Relaxed structures from a DFT study of the aqueous cleavage of the Ti-O bond of Ti(OH)3-OTi(OH)3 (a cluster model of TiO2) by H3PO4; 4 further explicit waters

They can include metastable forms and fragments. Learned potentials proposed many of the starting structures.

The products' complex (17 H, 15 O, 1 P and 2 Ti atoms, singlet), relaxed in B3LYP-D4 in a continuum of water:
35
pbc="F F F"
O -2.168 -3.263 -3.114
Ti -1.672 -1.876 -2.032
O -1.27 -0.457 -3.034
O -3.056 -1.507 -0.834
O -0.25 -2.362 -1.029
Ti -1.069 0.81 1.499
O -2.619 -0.009 1.255
O 0.131 -0.269 2.317
O -1.189 2.349 2.48
O 0.481 1.494 -2.564
P 0.745 1.723 -1.119
O 2.081 0.99 -0.693
O -0.382 1.183 -0.2
O 0.917 3.25 -0.806
O 2.28 -1.699 -1.438
O 1.238 3.606 1.734
O 2.482 1.072 1.872
O 0.007 -2.836 1.649
H -2.487 -3.129 -4.022
H -0.617 0.286 -2.888
H -3.99 -1.577 -1.09
H -2.839 -0.605 0.468
H 0.104 -1.258 2.131
H -2.015 2.831 2.65
H -0.162 -2.736 0.679
H 2.304 1.02 0.299
H 1.753 0.484 2.187
H 2.29 -0.741 -1.226
H 0.707 -2.123 -1.225
H 0.362 3.352 2.098
H 1.045 3.46 0.191
H 1.801 2.825 1.927
H 3.308 0.726 2.244
H -0.789 -3.258 2.004
H 2.537 -1.754 -2.371

An intermediate (17 H, 15 O, 1 P and 2 Ti atoms, singlet), relaxed in B3LYP-D4 in a continuum of water:
35
pbc="F F F"
O 3.304 -0.776 1.867
Ti 2.428 0.836 2.105
O 0.834 0.462 2.931
O 3.337 2.03 3.11
O 2.005 1.411 0.449
Ti 0.896 1.144 -0.989
O 1.876 2.045 -2.247
O -0.429 0.607 -2.807
O -0.582 1.994 -0.378
O -0.365 -1.528 1.201
P 0.518 -2.024 -0.012
O 1.821 -2.597 0.656
O -0.138 -3.082 -0.833
O 0.899 -0.772 -0.845
O -3.772 -1.174 -1.49
O -2.326 -0.057 0.529
O -1.5 -1.883 -2.829
O -0.69 2.716 2.192
H 3.995 -1.116 2.458
H 0.332 -0.263 2.496
H 3.75 2.859 2.817
H 1.539 2.223 -3.14
H -1.159 1.226 -2.964
H -0.621 2.345 0.562
H -1.194 -0.967 0.925
H 2.403 -1.928 1.135
H -0.83 -0.303 -2.817
H -3.028 -1.509 -2.046
H -4.265 -1.964 -1.222
H -2.88 -0.466 -0.185
H -1.853 0.689 0.103
H -1.468 -2.37 -3.666
H -0.989 -2.419 -2.167
H -0.244 1.932 2.584
H -1.604 2.678 2.514

An intermediate (17 H, 15 O, 1 P and 2 Ti atoms, singlet), relaxed in B3LYP-D4 in a continuum of water:
35
pbc="F F F"
O -3.424 0.433 -0.991
Ti -2.211 -0.056 0.298
O -0.94 -0.688 -1.398
O -3.345 0.006 1.737
O -1.17 1.397 0.475
Ti 0.525 2.149 0.409
O 0.817 2.512 2.185
O 0.337 1.686 -1.792
O 0.139 3.881 -0.076
O 3.291 0.184 -1.057
P 2.302 -0.626 -0.255
O 1.462 -1.638 -1.01
O 1.382 0.339 0.561
O 3.076 -1.514 0.85
O -0.7 -1.036 1.5
O -2.741 -2.199 0.006
O 2.546 2.587 -0.267
O -0.236 -3.389 0.227
H -3.191 0.817 -1.85
H -1.39 -1.201 -2.086
H -3.032 -0.043 2.654
H 0.956 1.8 2.828
H -0.179 0.852 -1.882
H 0.304 4.286 -0.94
H 1.163 1.542 -2.279
H -0.037 -1.115 -1.251
H 3.715 -1.007 1.378
H -0.517 -1.977 1.268
H 0.149 -0.559 1.314
H -3.336 -2.545 0.691
H -1.963 -2.803 -0.007
H 2.64 3.298 -0.919
H 2.978 1.766 -0.652
H 0.124 -4.221 0.567
H 0.503 -2.917 -0.232

An intermediate (17 H, 15 O, 1 P and 2 Ti atoms, singlet), relaxed in B3LYP-D4 in a continuum of water:
35
pbc="F F F"
O 1.894 -1.129 2.012
Ti 1.442 0.713 1.957
O -0.299 -0.115 3.096
O 1.497 1.766 3.481
O 0.333 1.235 0.633
Ti -0.72 0.789 -0.797
O -0.956 2.471 -1.471
O -1.702 0.113 -2.641
O -2.353 0.563 0.146
O -1.881 -1.632 1.366
P -0.949 -2.325 0.264
O 0.26 -2.91 1.082
O -1.653 -3.43 -0.45
O -0.454 -1.19 -0.641
O 1.029 0.558 -2.052
O 3.028 2.13 -1.357
O -2.771 -2.337 -2.699
O 3.034 1.296 1.215
H 2.762 -1.361 1.647
H -0.882 -0.721 2.583
H 2.12 2.509 3.513
H -1.343 2.74 -2.318
H -2.366 0.708 -3.02
H -2.786 1.34 0.532
H -2.252 -0.758 0.995
H 0.891 -2.21 1.473
H -2.1 -0.806 -2.659
H 1.792 1.174 -1.826
H 1.387 -0.343 -2.014
H 2.766 3.064 -1.379
H 3.087 1.897 -0.395
H -2.385 -2.817 -1.923
H -2.474 -2.83 -3.479
H -0.883 0.575 3.448
H 3.886 1.272 1.679

The products' complex (17 H, 15 O, 1 P and 2 Ti atoms, singlet), relaxed in B3LYP-D4 in a continuum of water:
35
pbc="F F F"
O -1.971 -2.039 -3.916
Ti -1.022 -1.232 -2.563
O -1.761 0.374 -1.896
O -2.66 -2.104 -1.237
O -0.044 -2.337 -1.382
Ti -0.046 0.294 1.881
O -1.115 -0.272 3.242
O 1.657 -0.145 2.592
O 0 2.105 2.291
O 2.395 0.023 -1.827
P 2.168 0.738 -0.536
O 3.211 0.26 0.559
O 0.774 0.579 0.092
O 2.43 2.276 -0.783
O 0.39 -0.549 -3.413
O 1.849 3.765 1.266
O -0.18 -1.775 1.185
O -1.851 0.532 0.725
H -1.711 -1.913 -4.842
H -1.349 1.191 -2.219
H -3.526 -1.681 -1.357
H -2.463 -2.016 -0.29
H 1.76 -1.033 2.97
H -0.542 2.457 3.015
H -1.811 0.466 -0.278
H 2.743 0.065 1.439
H -0.139 -1.979 0.203
H -1.778 -0.972 3.326
H 0.91 -2.374 -1.553
H 1.165 3.197 1.711
H 2.24 2.875 0.016
H 2.587 3.817 1.892
H -0.897 -2.315 1.549
H -2.611 0.002 1.009
H 1.198 -0.279 -2.875

The products' complex (17 H, 15 O, 1 P and 2 Ti atoms, singlet), relaxed in B3LYP-D4 in a continuum of water:
35
pbc="F F F"
O 1.775 -0.816 0.143
Ti 0.635 -1.403 1.898
O 0.351 -2.321 3.476
O 1.654 0.276 2.663
O -0.793 -0.566 1.695
Ti -1.265 -0.146 -1.793
O -2.376 -0.74 -0.499
O -0.011 -1.582 -1.712
O -1.629 -0.387 -3.578
O 0.146 3.64 -0.577
P 0.251 2.232 -0.071
O 1.592 1.815 0.514
O -0.888 2.027 1.035
O -0.111 1.207 -1.223
O 0.106 -2.964 0.578
O -1.594 3.775 -2.637
O 2.821 -2.551 2.038
O -2.789 1.477 -2.028
H 1.846 0.176 0.132
H 1.023 -2.921 3.836
H 1.667 1.006 1.971
H -1.935 -0.781 0.392
H 0.336 -1.966 -2.534
H -2.408 0.027 -3.984
H -2.391 2.361 -2.289
H 2.575 0.134 2.941
H -0.914 1.084 1.363
H 0.719 -3.715 0.523
H -0.022 -2.625 -0.355
H 1.271 -1.052 -0.676
H -0.946 3.813 -1.883
H 3.246 -2.598 2.908
H 3.465 -2.114 1.458
H -2.155 4.559 -2.535
H -3.252 1.639 -1.191

The reactants' complex (17 H, 15 O, 1 P and 2 Ti atoms, singlet), relaxed in B3LYP-D4 in a continuum of water:
35
pbc="F F F"
O -2.976 -0.334 -1.425
Ti -1.791 -0.425 -0.002
O -1.207 -2.357 -0.749
O -2.471 0.931 1.133
O -0.407 0.451 -0.576
Ti 0.595 2.094 -0.863
O 1.501 3.683 -0.615
O -0.414 2.643 -2.297
O 1.982 1.126 -1.735
O 3.012 -1.139 -1.121
P 2.348 -2.038 -0.002
O 1.306 -2.966 -0.559
O 1.91 -1.173 1.164
O 3.564 -2.987 0.442
O -0.65 -1.205 1.664
O -3.373 -1.719 0.99
O -0.857 2.905 0.553
O 1.615 1.466 1.032
H -2.68 0.059 -2.261
H -1.463 -2.511 -1.671
H -3.421 1.024 1.3
H 2.006 3.952 0.166
H -1.011 2.035 -2.761
H 2.724 1.658 -2.062
H 2.557 -0.247 -1.334
H -0.225 -2.591 -0.674
H 4.311 -2.514 0.847
H -0.907 -2.073 2.009
H 0.344 -1.238 1.507
H -3.47 -1.627 1.951
H -3.292 -2.672 0.824
H -0.514 3.371 1.33
H -1.532 2.236 0.877
H 1.132 1.701 1.839
H 1.753 0.479 1.081

An intermediate (17 H, 15 O, 1 P and 2 Ti atoms, singlet), relaxed in B3LYP-D4 in a continuum of water:
35
pbc="F F F"
O -1.927 0.638 -3.638
Ti -1.624 -0.065 -1.996
O -2.361 -1.71 -1.716
O -2.149 1.164 -0.786
O 0.188 -0.351 -1.734
Ti 1.256 -1.478 -0.104
O 2.152 -2.34 1.262
O -0.218 -2.538 -0.092
O 2.554 -1.648 -1.38
O 0.743 2.628 1.414
P 0.348 1.138 1.724
O 0.92 0.941 3.171
O -1.134 0.903 1.641
O 1.146 0.222 0.767
O -0.29 3.277 -0.922
O -1.615 -1.784 2.31
O 0.827 -1.599 3.64
O 1.571 1.807 -2.368
H -2.138 0.14 -4.445
H -3.167 -1.903 -1.209
H -1.84 1.054 0.166
H 3.112 -2.262 1.39
H -0.975 -2.463 -0.716
H 2.345 -1.55 -2.324
H 0.358 2.968 0.546
H 0.92 -0.049 3.445
H 2.421 1.843 -1.901
H -1.069 2.678 -0.979
H -0.618 4.173 -1.095
H -1.587 -0.823 2.102
H -1.208 -2.188 1.517
H 1.381 -1.936 2.9
H -0.093 -1.759 3.315
H 0.777 0.421 -2.007
H 0.994 2.453 -1.901

An intermediate (17 H, 15 O, 1 P and 2 Ti atoms, singlet), relaxed in B3LYP-D4 in a continuum of water:
35
pbc="F F F"
O -2.817 2.601 -0.853
Ti -1.173 2.003 -0.164
O 0.069 1.554 1.329
O -0.109 2.327 -1.418
O -1.52 0.016 -0.522
Ti -0.478 -1.675 -0.511
O -1.835 -2.683 0.186
O -0.721 -2.212 -2.235
O 0.868 -3.198 0.043
O 2.222 1.362 -1.832
P 2.398 0.193 -0.783
O 2.428 0.846 0.652
O 1.132 -0.674 -0.883
O 3.674 -0.535 -1.04
O -1.143 3.942 0.863
O 3.282 -3.21 -0.969
O -2.74 1.448 1.826
O -0.107 -1.067 1.6
H -3.586 2.678 -0.269
H -0.052 1.974 2.193
H -2.332 0.717 2.316
H -2.048 -2.798 1.124
H -0.157 -1.902 -2.961
H 1.788 -3.232 -0.376
H 1.306 1.811 -1.73
H 1.516 1.201 0.967
H 0.523 -4.103 0.084
H -0.277 4.254 1.174
H -1.532 4.678 0.363
H 3.301 -3.545 -1.879
H -2.461 -0.177 -0.38
H -3.61 1.11 1.562
H 3.491 -2.242 -1.042
H 0.735 -1.395 1.952
H -0.04 -0.067 1.611

An intermediate (17 H, 15 O, 1 P and 2 Ti atoms, singlet), relaxed in B3LYP-D4 in a continuum of water:
35
pbc="F F F"
O -0.957 -0.823 -0.149
Ti -1.481 -0.251 1.561
O -0.531 -1.534 2.499
O -2.469 0.471 2.928
O -0.107 1.163 1.514
Ti 1.064 1.565 -0.117
O 1.915 2.895 0.328
O -0.474 2.196 -1.105
O 1.865 1.033 -2.02
O 1.215 -2.121 -0.559
P 2.328 -1.529 0.396
O 2.014 -2.087 1.851
O 2.158 -0.004 0.435
O 3.678 -1.993 -0.035
O -3.235 -1.441 1.173
O -1.508 0.206 -2.629
O -2.606 1.307 0.33
O 4.23 -0.183 -2.07
H -1.289 -0.528 -1.032
H -0.699 -1.684 3.444
H -3.245 1.049 2.877
H 2.77 0.603 -2.074
H -0.503 3.126 -1.375
H 1.791 1.667 -2.75
H 0.315 -1.658 -0.425
H 1.075 -1.897 2.148
H -2.436 0.396 -2.83
H -3.121 -2.225 0.61
H -3.787 -1.709 1.926
H -1.153 1.04 -2.229
H -0.176 1.855 2.191
H -3.252 0.916 -0.279
H -1.916 1.726 -0.251
H 4.389 -0.658 -2.901
H 4.14 -0.888 -1.383
